Calculated properties

We ran HSE06 on r2SCAN geometries on a Ga atom (bonded to 4 O; 3.98 Å from the defect) at interstitial H (charge +1; as a hydroxyl; nearest metals Zn at 2.5 Å, Ga at 2.5 Å, Ga at 2.6 Å, Zn at 2.6 Å and Ga at 2.7 Å) in amorphous phase of In-Ga-Zn-O with 1:4:1 cation stoichiometry (remark: such values missed their lab check; a learned potential made the glass) and found that its nuclear quadrupole coupling constant C_Q of ⁷¹Ga is 12.8 MHz.
We ran r2SCAN with semicore states on a Ga atom (bonded to 5 O at 1.87 to 1.98 Å) (the higher in coupling of 2 such) in indium gallium oxide (amorphous, 1 In per 2 Ga) (quenched structure 7, no defects) (remark: such values missed their lab check; a learned potential made the glass) and found that its nuclear quadrupole coupling constant C_Q of ⁷¹Ga is 13.5 MHz.
We ran HSE06 on r2SCAN geometries on a Ga atom (bonded to 4 O; 3.83 Å from the defect) at an O vacancy holding two H (charge +2; as one H on metal and a hydroxyl; the missing O was bonded to 2 In, 1 Ga and 1 Zn; nearest metals Zn at 2.0 Å, In at 2.2 Å, In at 2.3 Å, Ga at 2.5 Å and In at 3.4 Å) in amorphous phase of In-Ga-Zn-O with 1:2:1 cation stoichiometry (remark: such values missed their lab check; a learned potential made the glass) and found that its nuclear quadrupole coupling constant C_Q of ⁷¹Ga is 15.2 MHz.
When a Ga atom (bonded to 4 O; 3.57 Å from the defect) at an O vacancy holding one H (charge +1; as H on metal; the missing O was bonded to 2 Ga and 1 Zn; nearest metals Ga at 1.8 Å, Ga at 2.7 Å, Zn at 3.0 Å, Zn at 3.5 Å and Ga at 3.6 Å) in gallium zinc oxide (amorphous, 1 Ga per 1 Zn) is calculated with HSE06 on r2SCAN geometries (remark: such values missed their lab check; a learned potential made the glass), the nuclear quadrupole coupling constant C_Q of ⁷¹Ga is 13.9 MHz.